DFT results

Within r²SCAN+U, U2Np3O10 [P-1] is found to have a magnetic polarization J of 0.75 T.